[DFT (r2SCAN)] amorphous In-Ga oxide (In:Ga = 1:1), O atom (bonded to 2 In and 1 Ga; 2.43 Å from the defect) at an O vacancy with one H 2.4 Å away (charge -1; as H on metal; the missing O was bonded to 1 In and 2 Ga; the metals nearest to the vacant site are Ga at 1.3 Å, In at 1.9 Å, Ga at 2.2 Å, Ga at 3.6 Å and In at 3.6 Å) (remark: such values missed their lab check; a learned potential made the glass; metals trap two of the electrons, and in HSE06 such forms are almost never as stable as charge +1): oxygen-17 quadrupolar coupling C_Q = 5.99 MHz, electric-field-gradient (EFG) asymmetry η = 0.07
[one-shot HSE06 on r2SCAN+rVV10 orbitals and geometries] a free-standing (010) film of 4 cation layers cut from polar orthorhombic (Pca21) Hf0.5Zr0.5O2, polar axis c, Hf and Zr in alternate planes, with 2 H2O taken up on each face per 27 Å² cell (remark: not checked against measurements; sensitive to the arrangement of H; the k-mesh can miss a band edge): electron affinity from the bulk CBM, averaged over both surfaces = 2.18 eV
[harmonic transition-state theory on optB88-vdW//rev-vdW-DF2] the reaction SiH2Cl2* → SiHCl2* + H* on Ru/Si-terminated CsCl-type RuSi(110) precovered with 14.4 Si per nm², 0.97 nm² cell (remark: the same calculation in rev-vdW-DF2 missed its lab check on clean surfaces' barriers): log10 of the forward rate constant in s⁻¹ at 200 °C = 4.7, log10 of the forward rate constant in s⁻¹ at 300 °C = 5.9, log10 of the forward rate constant in s⁻¹ at 400 °C = 6.9, log10 of the reaction probability per incident gas molecule at 300 °C = -6.0
[DFT-PBEsol] Cu diffusion along the Σ5 (310)[001] symmetric tilt grain boundary in fcc Al (remark: the same calculation in r2SCAN missed its lab check): activation energy for diffusion along [001] (including any defect formation energy) = 0.64 eV, activation energy for diffusion along [1-30] (including any defect formation energy) = 1.26 eV, change in diffusion activation energy from bulk to boundary (direction of lowest activation energy) = -0.69 eV, activation energy of the triple product sδD_gb minus that of bulk diffusion (easiest direction) = -1.18 eV
[RPBE] HfSi2 (Cmcm), C49, cell axes c < a < b, shear loading in the (010)[100] system with the other stress components held at zero (remark: not checked against measurements): engineering shear strain at peak shear stress = 21 %
[r2SCAN on HSE06 geometries] zinc-blende SiGe, Re-on-Si substitution, an ordered alloy, charge 0, spin 1/2, about D2d symmetry, nucleus: Si with 4 Ge at 2.40 Å, 7.86 Å from the atom with the most spin, mean of 8 alike: net unpaired spin inside the atomic Voronoi polyhedron = 0.002 electrons
[DFT (r2SCAN)] PtAl2 (Fm-3m), fluorite-type structure, in tension along [221], other stresses relaxed (remark: past the first instability in r2SCAN): [1-10] lateral strain at a longitudinal tensile strain of 12.5% = -1.6 %, [1-10] lateral strain at a longitudinal tensile strain of 15% = -1.4 %, [1-10] lateral strain at a longitudinal tensile strain of 17.5% = -1.2 %, [1-10] lateral strain at a longitudinal tensile strain of 18.8% = -1.2 %, [1-10] lateral strain at a longitudinal tensile strain of 20% = -1.1 %, [1-10] lateral strain at a longitudinal tensile strain of 22.5% = -1.3 %
[r2SCAN+rVV10] amorphous InGaZnO4 surface with 6.9 OH groups per nm², band of the symmetric C-H stretch of CH3 bonded to Si (3 modes per cell) at the reacting site after the step O-H* + SiMe3(NMe2) → O-SiMe3* + HNMe2, simulation cell of 1.2 nm² (remark: not checked against measurements; one small patch, and a learned potential made the glass; the product may have lower forms): surface-normal component of the infrared intensity per cell = 5.2 km/mol
[harmonic transition-state theory on r2SCAN+rVV10//rev-vdW-DF2] reaction Al(CH3)* → Al* + CH3* on Al-terminated γ-TiAl(110) precovered with 11.0 C per nm², A = 1.37 nm² (remark: the same calculation in rev-vdW-DF2 missed its lab check on clean surfaces' barriers; the surface itself rearranges; the layer rearranges into a lower form than its reference; the layer has a lower arrangement that the search missed; the saddle has no imaginary mode on a rigid slab; counts from the reactant's rearranged layer; may include a further rebuilding of the surface; the slab's lower magnetic state isn't used; may be too fast, as any rise to the separated fragments isn't counted): log10 of the forward rate constant in s⁻¹ at 200 °C = -0.8, log10 of the forward rate constant in s⁻¹ at 300 °C = 1.4, log10 of the forward rate constant in s⁻¹ at 400 °C = 3.0
[PBEsol + non-self-consistent spin-orbit coupling on rescaled r2SCAN geometries] HfN (Fm-3m), free-standing 1.13 nm thick (100) film, 5-layer slab: Fermi-level DOS per atom = 0.266 states/(eV atom)
[DFT (r2SCAN)] AlN, Al-site vacancy adjacent to a C-on-N substitution, overall spin moment 0 μB when the defect charge is 0, 1 μB when it is -1, metastable arrangement when it is -1 (remark: it has rearranged away from the named sites; one charge is never the lowest (negative U); the same atoms are lower as another defect; such barriers missed their lab check, and real ones can be far lower): classical barrier for electron capture at charge state 0 (configuration-coordinate diagram) = 0.13 eV, Marcus barrier for electron capture in charge state 0 = 0.09 eV, classical barrier to hole trapping by the defect in charge state -1, from configuration-coordinate curves = 2.39 eV, activation barrier for capture of a hole at charge -1, Marcus model = 1.83 eV
[harmonic transition-state theory on optB88-vdW//rev-vdW-DF2] the reaction CH3CH(CH3)OH* → CH3CH(CH3)O* + H* on Ru(0001) precovered with 1.9 (Cp) per nm², 1.59 nm² cell (remark: the same calculation in rev-vdW-DF2 missed its lab check on clean surfaces' barriers; may be too fast, as any rise to the separated fragments isn't counted): log10 of the forward rate constant in s⁻¹ at 200 °C = 8.9, log10 of the forward rate constant in s⁻¹ at 300 °C = 9.6, log10 of the forward rate constant in s⁻¹ at 400 °C = 10.1
[DFT (r2SCAN)] InP (F-43m), ordered alloy with Si on 1 of 8 In sites, electrically neutral F-43m cell of In7SiP8, tensile test along [111], fully relaxed apart from the imposed strain: [1-10] lateral strain at a longitudinal tensile strain of 1% = -0.3 %, [1-10] lateral strain at a longitudinal tensile strain of 2.5% = -0.8 %, [1-10] lateral strain at a longitudinal tensile strain of 5% = -1.4 %, [1-10] lateral strain at a longitudinal tensile strain of 7.5% = -1.9 %, [1-10] lateral strain at a longitudinal tensile strain of 10% = -2.4 %, [1-10] lateral strain at a longitudinal tensile strain of 12.5% = -2.6 %
[B3LYP-D4/C-PCM] first transition state (TS1) for OH⁻ attack on Si(GeH3)(OH)2-GeH3 (a cluster representing SiGe) leading to Si–Ge bond rupture in water, no further explicit waters, etchant at 1 mol/L, associative path; at this point: Si-O forms and H transfer: length of the Si–Ge bond to the leaving group = 2.393 Å, imaginary frequency (absolute value) = 188 cm⁻¹, r(Si–O, forming) = 2.415 Å, angle θ between the incipient bond and the bond to the leaving group (LG) = 83 degrees
[DFT (r2SCAN)] SiO2 (P42/mnm), rutile-type structure, uniaxial tension along [001], other stresses relaxed (remark: past the first instability in r2SCAN): transverse strain ε⊥ orthogonal to [100] and the load under an applied tensile strain of 17.5% = -4.0 %, transverse strain ε⊥ orthogonal to [100] and the load under an applied tensile strain of 20% = -4.4 %, transverse strain ε⊥ orthogonal to [100] and the load under an applied tensile strain of 22.5% = -4.8 %, transverse strain ε⊥ orthogonal to [100] and the load under an applied tensile strain of 25% = -5.0 %, transverse strain ε⊥ orthogonal to [100] and the load under an applied tensile strain of 27.5% = -5.3 %, transverse strain ε⊥ orthogonal to [100] and the load under an applied tensile strain of 30% = -5.5 %
[HSE06 on r2SCAN geometries] Zn-site-doped ZnO (P63mc, [Nb]/([Nb]+[Zn]) = 2.78%, N_Nb = 1.2×10²¹ cm⁻³), neutral dopants repeated periodically, r2SCAN lattice constants of the undoped host, site symmetry m (Cs), SOC neglected (remark: not checked against measurements; another form is close in energy, and other methods may prefer it; unreliable, as the coarse k-mesh may polarize the carriers falsely): spin splitting at the top of the valence band (E_minority − E_majority) = 0.018 eV, exchange splitting of the conduction band minimum (minority minus majority spin) = 0.130 eV
[r2SCAN-D4/SMD//B3LYP-D4] Si-Si bond scission by HF(aq) in SiF3-Si(SiH3)(GeH3)2 (a molecular model of SiGe), 3 added explicit waters, c(etchant) = 1 mol/L, along the associative path (remark: this method missed its lab check; in ωB97M-V/SMD it lies below a neighboring minimum, so is no barrier from that side): free energy of TS1 (Si–F formation with H transfer) relative to the isolated reactants at 25 °C = 25.9 kJ mol⁻¹
[rev-vdW-DF2] SiH3 on N(CH3)2-precovered Mo(321) (3.6 N(CH3)2/nm²), A = 1.11 nm² (remark: an adsorbed state may be short-lived): minimum adsorbate–surface Si–Mo distance = 2.52 Å, minimum adsorbate–surface H–Mo distance = 1.85 Å, largest Si-H bond length inside the adsorbate = 1.77 Å
[RPBE//r2SCAN+rVV10] hydroxylated (0001) surface of wurtzite ZnO, with bridging OH at 5.6 nm⁻², etch step *Zn + *OH + HF(g) + H2O(g) → *Zn-F + H2O(g) + H2O(g) (HF turning OH into H2O, with H2O as the proton's relay), in-plane cell area of 1.08 nm² (remark: not checked against measurements; other bonds change too; the polar slab has an unscreened field): ΣE(isolated products) − ΣE(isolated reactants) = -0.41 eV, ΔE (separated reactants → adsorbed products) = -1.91 eV
[HISS] α-CaF2, Y-on-Ca substitution, overall spin moment 1 μB when the defect charge is 0, 0 μB when it is -1, metastable arrangement when it is -1 (remark: one charge is never the lowest (negative U); one charge would lose its carrier to a band; such barriers missed their lab check, and real ones can be far lower): classical barrier for electron capture at charge state 0 (configuration-coordinate diagram) = 0.37 eV
[RPBE] single Mg adatom at an A-type step on Mg(0001): E(step foot) − E(terrace) = -0.684 eV
[r2SCAN molecular dynamics] fluorinated monoclinic HfO2(-111), with 18.3 F per nm², after 4.6 exchanges per nm² of O for 2 F, one impact of a neutral 25 eV Ar atom, incident along the normal, on a line that passes 0.85 Å from F 2.1 Å below the top and 1.61 Å from Hf 2.9 Å below the top, slab at 0 K, depths below the host's highest atom, negative above it (remark: the total energy wasn't well conserved; one trajectory, not a mean): kinetic energy of the impinging particle at a simulation time of 34.7 fs = 14.21 eV, kinetic energy of the impinging particle at a simulation time of 39 fs = 10.96 eV, kinetic energy of the impinging particle at a simulation time of 62.5 fs = 4.41 eV, kinetic energy of the impinging particle at a simulation time of 110.1 fs = 1.92 eV, kinetic energy of the impinging particle at a simulation time of 181.9 fs = 1.94 eV, kinetic energy of the impinging particle at a simulation time of 223.9 fs = 2.01 eV
[harmonic transition-state theory on RPBE//rev-vdW-DF2] elementary step H2O* ⟶ OH* + H* on a Rh(111) surface precovered with hexafluoroacetylacetonate at 1.3 nm⁻², 1.57 nm² cell, hfac: hexafluoroacetylacetonate: log10 of the forward rate constant in s⁻¹ at 200 °C = 0.3, log10 of the forward rate constant in s⁻¹ at 300 °C = 2.6, log10 of the forward rate constant in s⁻¹ at 400 °C = 4.2, log10 of the reverse reaction rate per site in s⁻¹ at unit coverages and 300 °C = 6.6
[HISS] anatase TiO2 (I41/amd), Mg on Ti's site, net spin 2 μB at charge +2 and 1 μB at charge +1 (remark: the same atoms are lower as another defect; such values missed their lab check): effective phonon energy ħΩ in charge state +2, along the +2/+1 configuration coordinate = 43 meV, Franck–Condon shift dFC in charge state +1, from the geometry of charge state +2 = 1.65 eV, mean number of phonons emitted (Huang–Rhys factor) on relaxing in charge state +1 from the charge +2 geometry = 31, effective phonon energy ħΩ in charge state +1, along the +2/+1 configuration coordinate = 49 meV, emission linewidth at 0 K for electron capture by the +2 charge state = 0.68 eV